{"formula": "Sb5B24O2N22Br6F", "sg": "P1", "xc": "r2SCAN+rVV10", "calculated Eg [eV]": 0.82}
{"formula": "CaCu3Ni2W2O12", "sg": "Pn-3", "xc": "r2SCAN+U", "calculated Eg [eV]": 1.81}
{"formula": "NiV11O18", "sg": "P1", "xc": "HSE06", "calculated Eg [eV]": 1.84}
{"formula": "monoclinic CsLiFeCrV2O9", "sg": "P2_1/m, #11", "xc": "r²SCAN", "calculated Eg [eV]": 1.11}